Calculated properties

Task: estimate the DFT (r2SCAN) result for CaMgSn6 (space group P4/mmm).
Answer: density of states within about 0.4 eV of the Fermi level 0.426 states/eV per atom

Task: estimate the DFT (r2SCAN) result for a Ni dopant on a Zn site (site 2 of 2) in MgZn4O5 (space group Immm) (on 1 of 20 sublattice sites).
Answer: net spin moment of the cell 2 μB and largest spin moment on one atom 1.666 μB

Task: estimate the HISS result for BaBePH (11-20) (space group P3m1) (9.9-Å-thick slab).
Answer: calculated band gap 2.3 eV

Task: estimate the MS-B86bl result for the neutral Ta vacancy in Hf3Ta2NbC6 (space group P-1) (24-atom supercell, referenced to the pure elements) (remark: doubtful: it includes the strain energy of another functional's geometry).
Answer: defect formation energy 6.7 eV

Task: estimate the hybrid DFT (HSE06) result for a neutral Ga-on-As antisite (site 4 of 4) in Ga3B5N4As4 (space group Cm) (32-atom cell, from the pure elements) (remark: doubtful: it includes the strain energy of another functional's geometry).
Answer: defect formation energy -0.4 eV

Q: What does r2SCAN-L give for B substituting for C (site 2 of 5) in Si8C7Ge (space group Pmm2) (1 in 14)?
A: The density of states within about 0.4 eV of the Fermi level is 0.023 states/eV per atom.

Task: estimate the DFT (r2SCAN) result for Pb4Sn4S2Te5Se (space group P2/m).
Answer: mean distance from Se to its 6 nearest neighbours 3.063 Å and mean distance from Te to its 6 nearest neighbours 3.198 Å

Task: estimate the DFT-PBEsol result for Co4Pt4Ni (space group I4/mmm).
Answer: volume 13 Å³/atom

Q: What does rev-vdW-DF2 give for the neutral Ir vacancy (site 2 of 2) in Ir2Ni (space group Pnma) (Ir-rich environment, 24 atoms per supercell) (remark: doubtful: it includes the strain energy of another functional's geometry)?
A: The defect formation energy is 1.6 eV.

Task: estimate the DFT (r2SCAN) result for the (110) surface of Ta3Nb4Mn (space group P4/mmm) (6.8 Å film).
Answer: spin polarisation near the Fermi level -8.92 % and largest spin moment on one atom 3.617 μB

Q: What does DFT (r2SCAN) give for a neutral Se-on-As antisite in Sc8As3Te3Se (space group R-3m) (30-atom cell, from the pure elements)?
A: The defect formation energy is -0.2 eV.

Q: What does DFT-PBEsol give for a neutral H self-interstitial in Fr2PdH6 (space group Fm-3m) (36 atoms per supercell)?
A: The calculated widest gap near the Fermi level is 1.382 eV and the calculated gap between filled and empty levels is 1.382 eV.

Q: What does rVV10 give for NiHfP2 (space group P4/nmm) (remark: doubtful: the average over energy may be far from the value at the Fermi level itself, and can even change the other way)?
A: The density of states within about 0.4 eV of the Fermi level is 0.512 states/eV per atom.

Task: estimate the hybrid DFT (HSE06) result for Cu2CdSiS2Te2 (110) (space group Fmm2) (5.8-Å-thick slab).
Answer: surface energy 0.2 J/m2

Q: What does HSE06+D3 give for a Cl dopant on an I site in IrTe6I3 (space group R-3c) (on 1 of 12 sublattice sites)?
A: The calculated widest gap near the Fermi level is 1.540 eV and the calculated gap between filled and empty levels is 1.540 eV.

Task: estimate the DFT (r2SCAN) result for a Te dopant on a Se site in Y8SiSe3S4 (space group R-3m) (on 1 of 6 sublattice sites).
Answer: lattice constant a 8.059 Å, lattice constant c 19.70 Å, mean distance from the doped site to its 6 nearest neighbours 3.026 Å and change in volume per atom 1.467 %

Q: What does HSE12+SOC give for PdNi2B (space group Cmcm) (remark: doubtful: it relaxed to a cell whose proportions differ from the given one's by over 8%)?
A: The density of states within about 0.4 eV of the Fermi level is 0.305 states/eV per atom.

Q: What does DFT-PBEsol give for a Te dopant on an I site in RbSr2O6I (space group R-3) (on 1 of 4 sublattice sites)?
A: The net spin moment of the cell is 1 μB and the largest spin moment on one atom is 0.124 μB.

Q: What does DFT-PBEsol give for Y8Ge5Sn (space group I-4)?
A: The density of states within about 0.4 eV of the Fermi level is 0.439 states/eV per atom.

Task: estimate the DFT-PBEsol result for the (11-20) surface of CdZn2STe2 (space group P3m1) (8.5 Å film).
Answer: electron affinity 3.8 eV

Task: estimate the DFT (r2SCAN) result for FeAuSb4 (space group P2/m).
Answer: density of states within about 0.2 eV of the Fermi level 0.433 states/eV per atom

Q: What does GAM give for Ba2Mg4SbAsBi2 (space group Cm) (remark: doubtful: the gap is so narrow that the bands may be inverted)?
A: The mean electron mass is 0.05 m_e.

Task: estimate the DFT-PBEsol result for ScCr6Ge6 (10-11) (space group P6/mmm) (11.5-Å-thick slab) (remark: doubtful: the cells may be in different spin or electronic states, so their differences needn't come from the stated change).
Answer: work function 4.6 eV

Q: What does DFT-PBEsol give for a neutral Zr-on-Zn antisite in ZrAgZnSn (space group Pmmm) (32-atom cell, from the pure elements)?
A: The defect formation energy is 0.3 eV.

Task: estimate the r2SCAN+D3(BJ) result for a neutral Te antisite on the Sb site (site 2 of 5) in ScSb5Se3Te6 (space group P1) (30 atoms per supercell).
Answer: mean outward shift of the defect site's first shell of neighbours 0.067 Å and largest shift of a host atom 0.296 Å

Task: estimate the hybrid DFT (HSE06) result for SrPbSe2 (space group R-3m).
Answer: calculated widest gap near the Fermi level 2.137 eV and calculated gap between filled and empty levels 2.137 eV

Q: What does DFT (r2SCAN) give for the neutral P vacancy (site 6 of 6) in InGa3Al2P6 (space group Pmm2) (24 atoms per supercell)?
A: The mean outward shift of the defect site's first shell of neighbours is -0.120 Å and the largest shift of a host atom is 0.744 Å.

Task: estimate the DFT (r2SCAN) result for La3GaC (space group C2/m).
Answer: volume 27 Å³/atom

Q: What does hybrid DFT (HSE06) give for Fe2Ir (001) (space group C2/m) (5.8-Å-thick slab)?
A: The density of states within about 0.2 eV of the Fermi level is 0.466 states/eV per atom, the spin polarisation near the Fermi level is -33.66 % and the largest spin moment on one atom is 3.356 μB.

Q: What does rMS-RPBEl give for a Br dopant on a B site in alpha-MoB2 (on 1 of 16 sublattice sites)?
A: The substitution energy is 6.8 eV.

Q: What does DFT-PBEsol give for Fe2RhAu (space group P4/mmm)?
A: The density of states within about 0.4 eV of the Fermi level is 0.830 states/eV per atom, the spin polarisation near the Fermi level is -31.06 % and the largest spin moment on one atom is 2.921 μB.

Task: estimate the DFT-PBEsol result for YScPd2 (space group P4/mmm).
Answer: volume 19 Å³/atom